First-principles data

[ωB97M-V/SMD//B3LYP-D4] formation of SiF3(CH3) and SiH3(OH) from SiF2(CH3)(OSiH3) and HF in aqueous solution, un-ionized molecules at 1 M in pure water, without explicit solvation (remark: checked against only a few measurements; the continuum hydrates HF too weakly): Gibbs energy of reaction at 25 °C = -22.4 kJ/mol, electronic energy of reaction = -18.8 kJ/mol
[PBEsol on rescaled r2SCAN geometries] Au-Al compound AuAl2 (Fm-3m), freestanding 0.85-nm-thick (110)-oriented thin film, number of atomic layers N = 4: density of states at the Fermi level = 0.429 states/(eV atom)
[DD-PBE0 on HSE06 geometries] 4H-SiC, vanadium atom occupying a Si lattice site adjacent to a vacant C site, 4H polytype, charge -2, spin 1/2, on the hexagonal site of C and the quasi-cubic site of Si, about Cs symmetry, nucleus: C with 3 Si at 1.84 to 1.86 Å and 1 V at 2.26 Å, 2.26 Å from the atom with the most spin: isotropic ¹³C hyperfine coupling a = -17.3 MHz, axial ¹³C hyperfine coupling b (A∥ = a + 2b) = 0.83 MHz, net spin on the atom (in its Voronoi cell) = 0.004 electrons
[PBEsol ΔSCF on r2SCAN+rVV10 geometries] bare Al(111), C atom (bonded to 2 H and C, and to Al of the surface; one of 2 alike) of intact adsorbed C2H4, coverage 0.91 per nm² (remark: its lab check passed, but had no case like this): core-level C 1s binding energy (from the Fermi level, calibrated to one measured line) = 283.24 eV